Simulation summary

crystal; symmetry; method; theoretical bandgap [eV]
trigonal B1 In5 N6; P3m1; HSEsol; 0.77